Task: estimate the the study of a defect (r2SCAN+rVV10, against HSE06's band edges) result for a H interstitial defect in wurtzite AlSb [No. 186].
Answer: mid-gap defect formation energy in the most favourable chemical-potential limit 1.60 eV

Q: What does the study of a defect (r2SCAN, against HSE06's band edges, with one trapped carrier's self-interaction removed) give for substitutional P on the S site in LiCuAl₂S₄ [No. 115]?
A: The mid-gap defect formation energy in the most favourable chemical-potential limit is 0.64 eV.

Q: What does the study of a defect (r2SCAN, against HSE06's band edges, with one trapped carrier's self-interaction removed) give for Al on Ti's site in Pb3LaRhTi3O12 [R3]?
A: The mid-gap defect formation energy in the most favourable chemical-potential limit is -0.06 eV and the E_peak of the acceptor emission is 2.21 eV.

Task: estimate the the study of a defect (r2SCAN+rVV10, against HSE06's band edges, with one trapped carrier's self-interaction removed) result for substitutional P on the S site in LiAgSiS₃ [No. 20].
Answer: mid-gap defect formation energy in the most favourable chemical-potential limit 1.00 eV and E_peak of the acceptor emission 2.02 eV

Task: estimate the the study of a defect (r2SCAN, against HSE06's band edges) result for a H interstitial defect in Ag₆GeO₄(SO₄) [No. 141].
Answer: mid-gap defect formation energy in the most favourable chemical-potential limit 0.92 eV

Task: estimate the the study of a defect (r2SCAN+rVV10, against HSE06's band edges) result for S on Cl's site in HfMo3Cl10 [C2/m].
Answer: mid-gap defect formation energy in the most favourable chemical-potential limit 0.59 eV

Task: estimate the the study of a defect (r2SCAN, against HSE06's band edges, with one trapped carrier's self-interaction removed) result for substitutional P on the S site in DyAgS₂ [No. 166].
Answer: mid-gap defect formation energy in the most favourable chemical-potential limit 3.00 eV

Q: What does the study of a defect (r2SCAN+rVV10, against HSE06's band edges) give for substitutional P on the S site in As₄S₆ [No. 227]?
A: The mid-gap defect formation energy in the most favourable chemical-potential limit is 2.33 eV.